{"compound": "3R-tantalum diselenide", "system": "at 4 GPa", "method": "HISS", "density of electronic states g(E) within roughly 0.2 eV on either side of the Fermi level [states/eV per atom]": 0.596, "⟨vF⟩ [10⁵ m/s]": 3.573}
{"compound": "PdAg5", "space_group": "Cmmm, #65", "system": "+1.6% biaxial strain in the (100) plane", "method": "r2SCAN+D3(BJ)-ATM", "density of electronic states g(E) within roughly 0.2 eV on either side of the Fermi level [states/eV per atom]": 0.252, "strain energy [meV/atom]": 2.577, "average in-plane normal stress (+ tensile, − compressive) [GPa]": 1.499}
{"compound": "tungsten digermanide", "space_group": "I4/mmm, #139", "method": "optB88-vdW", "density of electronic states g(E) within roughly 0.2 eV on either side of the Fermi level [states/eV per atom]": 0.315, "⟨vF⟩ [10⁵ m/s]": 4.477}
{"compound": "PtPdPb4", "space_group": "P4/mmm, #123", "method": "AM05", "density of electronic states g(E) within roughly 0.2 eV on either side of the Fermi level [states/eV per atom]": 0.501}
{"compound": "TiAg", "space_group": "Pmma, #51", "system": "+1.2% biaxial strain in the (010) plane", "method": "HSE06", "density of electronic states g(E) within roughly 0.2 eV on either side of the Fermi level [states/eV per atom]": 0.597, "spin polarisation near the Fermi level [%]": -5.83, "largest on-site spin moment [Bohr magnetons]": 1.280, "average in-plane normal stress (+ tensile, − compressive) [GPa]": 2.354}
{"compound": "FeAgNi", "space_group": "I4mm, #107", "method": "MN15-L", "density of electronic states g(E) within roughly 0.2 eV on either side of the Fermi level [states/eV per atom]": 0.831, "⟨vF⟩ [10⁵ m/s]": 3.550, "spin polarisation near the Fermi level [%]": -67.61, "largest on-site spin moment [Bohr magnetons]": 3.214}
{"compound": "RhCu5", "space_group": "Cmmm, #65", "method": "OFR2", "density of electronic states g(E) within roughly 0.2 eV on either side of the Fermi level [states/eV per atom]": 0.473}
{"compound": "TiNbWN3", "space_group": "P-6, #174", "method": "r2SCAN+SOC", "density of electronic states g(E) within roughly 0.2 eV on either side of the Fermi level [states/eV per atom]": 0.056}
{"compound": "Li2PdAl", "space_group": "F-43m, #216", "method": "PBEsol", "density of electronic states g(E) within roughly 0.2 eV on either side of the Fermi level [states/eV per atom]": 0.368, "⟨vF⟩ [10⁵ m/s]": 8.450, "Drude ħω_p (rms average over x, y and z) [eV]": 7.437, "⟨ρλ⟩ (orientational average) [10⁻¹⁶ Ω m²]": 8.194}
{"compound": "PtNiSi4", "space_group": "R-3m, #166", "method": "LDA", "density of electronic states g(E) within roughly 0.2 eV on either side of the Fermi level [states/eV per atom]": 0.310}
{"compound": "IrNi5", "space_group": "Cmmm", "system": "-2.25% biaxial strain in the (010) plane, other dimensions held", "method": "BEEF-vdW", "density of electronic states g(E) within roughly 0.2 eV on either side of the Fermi level [states/eV per atom]": 1.551, "spin polarisation near the Fermi level [%]": -39.38, "largest on-site spin moment [Bohr magnetons]": 0.625}
{"compound": "CaCdSn", "space_group": "P63mc, #186", "method": "HSE06", "density of electronic states g(E) within roughly 0.2 eV on either side of the Fermi level [states/eV per atom]": 0.072}
{"compound": "Al5As2Sb3", "space_group": "R-3m, #166", "method": "HSE06", "density of electronic states g(E) within roughly 0.2 eV on either side of the Fermi level [states/eV per atom]": 0.338}
{"compound": "B2 ruthenium aluminide", "space_group": "Pm-3m, #221", "system": "-3.6% uniaxial strain along [001], other dimensions held", "method": "HSE06", "density of electronic states g(E) within roughly 0.2 eV on either side of the Fermi level [states/eV per atom]": 0.575, "⟨vF⟩ [10⁵ m/s]": 7.205}
{"compound": "MgLa2", "space_group": "Cmcm, #63", "system": "-0.5% biaxial strain in the (001) plane", "method": "HSE06", "density of electronic states g(E) within roughly 0.2 eV on either side of the Fermi level [states/eV per atom]": 1.004, "strain energy [meV/atom]": 0.270, "average in-plane normal stress (+ tensile, − compressive) [GPa]": -0.344}
{"compound": "W8Pd", "space_group": "I4/mmm", "method": "HSE06", "density of electronic states g(E) within roughly 0.2 eV on either side of the Fermi level [states/eV per atom]": 0.578}